TiRhAl5 [P4/mmm]
functional: r2SCAN+rVV10
DOS within ~0.4 eV of E_F: 0.361 states/eV per atom

Fe2Pt2Ni3 [C2/m]
functional: BEEF-vdW
DOS within ~0.2 eV of E_F: 0.916 states/eV per atom
degree of spin polarisation around E_F: -65.46 %
maximum atom-resolved spin moment: 2.809 μB

SrSi2-type BaSi2, (001) facet, d_slab = 8.3 Å
functional: DFT-LDA
remark: doubtful: it includes the strain energy of another functional's geometry
surface formation energy: 0.88 J m-2

Hf3Pt2PdZnIn2, (010)-oriented film, ~13 Å slab cut parallel to {10-10} of the hexagonal parent structure, with Tl occupying the outermost In sites
functional: DFT (PBEsol)
nearest-neighbor distance averaged over all atoms: 2.663 Å
thickness excluding van der Waals radii: 11.15 Å
nearest-neighbour distance from a substitution site to the rest of the slab: 2.773 Å

InAl2As2Sb [I-4m2]
functional: DFT (PBEsol)
lowest q = 0 optical phonon frequency ν_opt (minus sign if imaginary): 58.24 cm-1

Sr2CuP2O8 [C2/m], Ge_P defect, site fraction 1/4
functional: DFT (PBEsol)
remark: not the ground state
total spin magnetic moment of the cell: 1 μB
maximum atom-resolved spin moment: 0.307 μB

WPtCu [P4/nmm], (100) surface, 4.1 Å film
functional: r2SCAN+rVV10
surface formation energy: 2.88 J m-2

Rh4Al [I4/m], (110) facet, d_slab = 8.4 Å
functional: DFT (r2SCAN)
surface formation energy: 2.64 J m-2

Sc4IrCu2Al [R-3m], (10-10) surface, 5.3 Å film
functional: hybrid DFT (HSE06)
remark: doubtful: it includes the strain energy of another functional's geometry
surface formation energy: 1.64 J m-2

MnFe3N4 [I-42m], neutral Fe_Mn defect, 32-site supercell, all Δμ = 0 relative to the elemental phases
functional: DFT (r2SCAN)
formation enthalpy: 0.45 eV

GeSb2Te4 [R3m], free-standing 2D crystal, 2 monolayers
functional: DFT-LDA
calculated E_gap: 0.00 eV

Y2IrNi3Ga4 [P-4m2]
functional: DFT (PBEsol)
a: 4.017 Å
c: 9.972 Å